Calculated properties

dissociation of Al(CH3)2Cl* into Al(CH3)Cl* and CH3* on the Al-terminated RuAl(100) slab precovered by CH3 at 6.5 per nm², lateral cell area: 1.07 nm² by harmonic transition-state theory on rev-vdW-DF2 (remark: this method missed its lab check on clean surfaces' barriers; an adsorbed state may be short-lived; the saddle has no imaginary mode on a rigid slab; the layer rearranges into a higher form than its reference, and a lower one may exist; may be too fast, as any rise to the separated fragments isn't counted) -> log10 of the forward rate constant in s⁻¹ at 200 °C -4.2, log10 of the forward rate constant in s⁻¹ at 300 °C -1.7, log10 of the forward rate constant in s⁻¹ at 400 °C 0.1
monoclinic gallia, S-S pair (S_O–S_O), charge +1, spin 1/2, on the O site with 3 Ga at a mean 1.91 Å and the O site with 3 Ga at a mean 1.91 Å, about Ci symmetry, nucleus: O with 4 Ga at 1.87 to 2.12 Å, 2.88 Å from the atom with the most spin, mean of 2 alike by r²SCAN on HSE06 geometries (remark: this charge is never the stable one; in a test radical the isotropic part was over 25% off the all-electron value) -> isotropic hyperfine parameter a for ¹⁷O -10.6 MHz, anisotropic ¹⁷O hyperfine coupling constant b (A∥ = a + 2b) -2.82 MHz
sapphire (aluminium oxide), La-Ga pair (La_Al–Ga_Al), charge state +2, total spin 1, approximate point group C1 by DD-PBE0 on HSE06 geometries -> net spin magnetization summed over all Al sites -0.03 electrons, net spin magnetization summed over all Ga sites -0.01 electrons, net spin magnetization summed over all La sites 0.04 electrons, net spin magnetization summed over all O sites 2.00 electrons
a-Ga-Zn-O (cation ratio Ga:Zn = 2:1), Ga atom (bonded to 4 O; 2.44 Å from the defect) at an O vacancy holding two H (charge +2; as one H on metal and a hydroxyl; the missing O was bonded to 2 Ga and 1 Zn; nearest metals Ga at 1.8 Å, Ga at 1.9 Å, Zn at 3.2 Å, Ga at 3.4 Å and Ga at 3.5 Å) by LAK on r²SCAN geometries (remark: such values missed their lab check; a learned potential made the glass) -> nuclear quadrupole coupling constant C_Q of ⁷¹Ga 14.1 MHz
cadmium(II) selenide (P6_3mc), wurtzite, uniaxial tension along [2-1-10], all other stress components relaxed by RPBE (remark: not checked against measurements) -> engineering tensile strain at peak stress 25 %
oxygen vacancy near the Al2SiO5/GaN(0001) interface, 3.0 Å into the amorphous Al2SiO5 from interface 1, the Ga face, (0001), of GaN against Al2SiO5, total charge +1, reaction: H in the O vacancy → the vacancy + H on a nearby anion by HSE06 (remark: one path at one site in one model; not checked against measurements) -> forward barrier height 1.98 eV
amorphous Al2O3 on bixbyite In2O3(001), O atom (bonded to 1 Hf at 2.07 Å and 3 In at 2.15 to 2.41 Å; bonded to the added Hf; 2.4 Å into the bixbyite In2O3 from the interface) at Hf on In's site with added H (charge +2; 3.6 Å into the bixbyite In2O3 from the interface) in a stack by HSE06 (remark: one small model of the interface) -> IAO atomic charge of oxygen in the electronic ground state -0.80 e
SiH2I2 on Si0.5Ge0.5(100) with Si–OH and Ge–H on every dimer, arranged on alternate sides of the row, molecularly adsorbed at 0.82 per nm² by r²SCAN+rVV10 (remark: one random arrangement of the alloy; at best metastable, as a reacted form is lower in r2SCAN+rVV10) -> shortest O-H···I hydrogen bond length, from surface H to acceptor I 2.63 Å, largest Δr(I–Si) upon adsorption 0.033 Å, largest Δr(Si–H) upon adsorption -0.005 Å
gas-phase oxidative addition Rh(EtCp) + CH3OH → RhH(CH3O)(EtCp) by ωB97X-D3(BJ) -> ΔS_rxn at 298 K and 1 bar -181.2 J/(mol K), change in zero-point energy on reaction -0.3 kJ mol⁻¹
hydroxylated monoclinic ZrO2(-111), with 4.5 bridging OH per nm², N atom (bonded to 2 H and C, and to Zr of the surface; donating an H bond to O) of intact adsorbed BuNH2, coverage 0.75 per nm² by PBEsol ΔSCF on r²SCAN+rVV10 geometries (remark: its lab check passed, but had no case like this; a bond of the surface opens) -> N 1s BE (vs. E_vac of the adsorbate-free surface, one-point calibration to experiment) 404.12 eV
diamond (carbon), Mg-Ge pair (Mg_C–Ge_C), net spin moment: 1 μB for charge +1, 0 μB for charge 0 by HSE06 (remark: it has rearranged away from the named sites) -> E(0/+) - E_VBM 0.49 eV, E_CBM - E(0/+) 4.80 eV
interstitial H near the interface of Al2O3 on In-terminated InP(001), 1.7 Å into the InP from interface 2, the lower cation-terminated (001) face of InP against Al2O3, bonded to 1 P at charge +1, bonded to 1 P at charge -1 by HISS (remark: one site in one model; its depth differs with its charge; the same calculation in HSE06 missed its lab check) -> E(+1/-1) − EV, with EV of InP 1.69 eV
amorphous SiO2 bearing 4.1 OH groups per square nanometer, C atom (in C16H41HfN4; bonded to 2 H, N and C; C-N 1.45 Å, C-C 1.52 Å; one of 5 alike) of reacted Hf(NEt2)4 (turned into C16H41HfN4 (with H from the slab, on O)), surface concentration Γ = 0.34 nm⁻² by HSE06 ΔSCF on r²SCAN+rVV10 geometries (remark: not checked against measurements; one small patch, and a learned potential made the glass; the surface is metastable, as it has a lower form; other products may be lower) -> core-level C 1s binding-energy shift (relative to C bonded to 2 H, N and C in gaseous Hf(NEt2)4, a mean over 8 such atoms) -0.06 eV
amorphous Si2N2O with 1.7 NH2, 3.4 OH and 3.4 NH per nm², C atom (in CO; bonded to O, and to N and Si of the surface) of reacted CO (turned into CH2NO (with NH2 from the slab, on Si)), coverage 0.85 per nm² by PBEsol ΔSCF on r²SCAN+rVV10 geometries (remark: not checked against measurements; one small patch, and a learned potential made the glass; the surface is metastable, as it has a lower form; other products may be lower; less sure, as electrons probably drifted into a level that the hole pulls down) -> EB(C 1s) − EB(C 1s, C bonded to O in CO gas) -4.13 eV
4H-carborundum, vacancy-F pair (V_C–F_C), both on k sites of C, spin moment 0 μB in charge state +3 and 1 μB in charge state +2, metastable in charge state +3 by r²SCAN + one-dimensional multiphonon theory with HSE06 coupling (remark: the repulsion is overstated; such values missed their lab check badly, and real capture can be far faster) -> direct multiphonon-emission cross section for valence-band hole capture at 300 K, q = +2 7.2e-20 cm²
pristine NiAl(110), ordered monolayer of C6H6O (R-OH → RO* + ½ H2, R = phenyl) by optB88-vdW on rev-vdW-DF2 geometries (remark: this kind of calculation missed its lab check) -> surface coverage giving the lowest energy per molecule, out of 3.46 and 4.33 4.33 molecules/nm²